Simulation summary

Crystal  Symmetry  System  Functional  Remark  Result
m-ZrO$_{2}$ (100) slab in vacuum (P21/c, 6 cation layers)  -  4 H$_{2}$O adsorbed on each surface per 28 Å² cell  r²SCAN+rVV10  not checked against measurements; some molecules are loosely bound and turn easily; sensitive to the arrangement of H  distance between cation planes 1 and 2, counting from the side with the higher vacuum potential 2.263 Å; distance between cation planes 2 and 3, counting from the side with the higher vacuum potential 2.800 Å; distance between cation planes 3 and 4, counting from the side with the higher vacuum potential 2.264 Å; distance between cation planes 4 and 5, counting from the side with the higher vacuum potential 2.802 Å; distance between cation planes 5 and 6, counting from the side with the higher vacuum potential 2.264 Å
Co(CH3CH(CH2)CH3)Cl adsorbed on Al/Co-terminated CoAl(110)  -  -  r²SCAN+rVV10//rev-vdW-DF2  the same calculation in rev-vdW-DF2 missed its lab check; the energy of spin polarization is rev-vdW-DF2's; the program warned about an electronic state; the slab's lower magnetic state isn't used  E$_{form}$ using solid Co and CH$_{4}$, HCl and H$_{2}$ gases as references 2.10 eV
the aqueous cleavage of the Si-O bond of Si(OSiH3)2(OCH3)-OSiH3 (a cluster model of SiO2) by water (helped by H3PO4)  -  3 further explicit waters, etchant at 1 mol/L, associative path  LC-ωPBE-D3(BJ)/SMD//B3LYP-D4  this method missed its lab check  Gibbs free energy barrier at 25 °C (largest rise from the reactants or any preceding minimum) 99.0 kJ mol⁻¹; log10 of the Eyring rate constant per bond (s⁻¹) at 25 °C and 1 M etchant -4.6
reaction H2* + Br* → HBr* + H* on Al-terminated γ-TiAl(110)  -  -  rev-vdW-DF2  not checked against measurements  reaction energy for separately adsorbed reactants and products 0.63 eV
cubic Ta  No. 229  freestanding 2.34 nm thick membrane with (110) surface orientation, made, 10 ML thick  PBEsol + non-self-consistent spin-orbit coupling on rescaled r²SCAN geometries  -  electronic density of states at the Fermi energy, N(E$_{F}$) 1.36 states/(eV atom)
gas-phase dissociative electron attachment e⁻ + BEt2Cl → BEt2 + Cl⁻  -  -  PBE0-D3(BJ)//ωB97X-D3(BJ)  not checked against measurements  thermodynamic threshold energy at 0 K 1.77 eV
surface reaction CH$_{2}$CHC(ads) + O(ads) → CH$_{2}$CC(ads) + OH(ads) on Ir(211)  -  -  harmonic transition-state theory on optB88-vdW//rev-vdW-DF2  the same calculation in rev-vdW-DF2 missed its lab check on barriers  log10(k$_{f}$/s⁻¹) at 200 °C, per site at unit coverages -4.2; log10(k$_{f}$/s⁻¹) at 300 °C, per site at unit coverages -1.1; log10(k$_{f}$/s⁻¹) at 400 °C, per site at unit coverages 1.1; log10 of the reverse rate constant in s⁻¹ at 300 °C, per site at unit coverages -1.7
cubic Na  No. 229  after r2SCAN structural relaxation  HSE  -  average Fermi velocity 11.7 ×10⁵ m/s
reaction Ru(chd)(CO)* → Ru(CO)* + chd* on Ru(0001)  -  chd: 1,3-cyclohexadiene  rev-vdW-DF2  this method missed its lab check; close to its periodic image, so may depend on the cell's size; DFT didn't follow the whole path  E$_{a}$ from the adsorbed reactant 0.77 eV
C$_{2}$H$_{3}$F⁺ → F⁺ + C$_{2}$H$_{3}$ in the gas phase  -  parent molecule: fluoroethylene  ωB97M-V//ωB97X-D3(BJ)  not checked against measurements  ΔE$_{diss}$(0 K) 12.70 eV
alpha-GaN  -  F incorporated on the N sublattice (F$_\text{N}$), defect charge +2, conc. 1E20 cm-3, w/o free-carrier scattering, directional avg.  PBEsol (partly with r²SCAN force constants) + T-matrix and Boltzmann transport  the same calculation in r2SCAN missed its lab check on dopants that give free carriers; the defect's scattering is probably a little low  lattice thermal conductivity κ$_{L}$ at 300 K for a boundary mean free path of 20 nm 15.2 W/mK; lattice thermal conductivity κ$_{L}$ at 300 K for a boundary mean free path of 100 nm 31.1 W/mK; lattice thermal conductivity κ$_{L}$ at 300 K for a boundary mean free path of 1000 nm 59.0 W/mK
GaN in the flat-layer P6_3/mmc-type hexagonal structure (planarity imposed), 25% of cation sites occupied by Sc  -  in-plane lattice fixed to that of wurtzite (0001) at +2% biaxial strain, one Ga$_{36}$Sc$_{12}$N$_{48}$ special quasirandom structure  DFT-LDA  not checked against measurements  a 3.304 Å; unit-cell parameter c 4.676 Å
GaN in the flat-layer P6_3/mmc-type hexagonal structure (planarity imposed), 8.33% of cation sites occupied by In  -  fully relaxed, single Ga$_{44}$In$_{4}$N$_{48}$ SQS  r²SCAN  not checked against measurements  a 3.334 Å; unit-cell parameter c 4.791 Å
a-InGaZnO$_{4}$ obtained at a quenching rate of 3 K ps⁻¹  -  In atom (neighbours O at 2.11, 2.14, 2.16, 2.23, 2.24 and 2.42 Å; nearest metal In at 3.13 Å; 4.88 Å from the defect) at an O vacancy (charge +1; the missing O was bonded to 2 In and 1 Ga; nearest metals In at 2.0 Å, Ga at 2.0 Å, In at 2.1 Å, Ga at 3.3 Å and Zn at 3.5 Å)  r²SCAN  a learned potential made the glass; it may ionize in a larger cell; this form is never the stable one in HSE06  s contribution to the local spin moment in the PAW sphere 0.002 electrons; l = 1 projected spin population in the atom's PAW augmentation sphere 0.000 electrons; d spin density integrated over the atom's PAW sphere 0.000 electrons
bare W(110)  -  (cyclopentadienyl)tris(dimethylamido)hafnium adsorbed on a full inhibitor layer of octylphosphonic acid (bound by OctPO3H2 → PC8H18O3* + ½ H2; 5.4 per nm²), less one molecule per cell,, 1.48 nm² cell  optB88-vdW//r²SCAN+rVV10  not checked against measurements; the reference layer relaxed to a lower form  molecular ΔE$_{ads}$ (negative for binding) -0.91 eV
α-Si3N4  P31c  La on Si's site, on the 6c site with 4 N neighbours at a mean 1.74 Å  DD-RSH-CAM  this charge state isn't settled  shortest La–N bond length, q = -1 2.32 Å; displacement of La from the lattice site in charge state -1 2.18 Å; shortest La–N bond length, q = -2 2.41 Å; displacement of La from the lattice site in charge state -2 2.24 Å; shortest La–N bond length, q = -3 2.50 Å; displacement of La from the lattice site in charge state -3 2.29 Å